1. low-density a-InGaZnO₄ model with ρ = 4.75 g·cm⁻³, O atom (bonded to 1 In and 3 Zn; 3.37 Å from the defect) at an O vacancy holding one H (charge +1; as H on metal; the missing O was bonded to 3 In; nearest metals In at 1.9 Å, In at 2.1 Å, In at 2.1 Å, Zn at 3.2 Å and Zn at 3.4 Å): r²SCAN (remark: such values missed their lab check; a learned potential made the glass) ¹⁷O quadrupole coupling C_Q (eQV_zz/h) 3.20 MHz, electric field gradient asymmetry parameter 0.29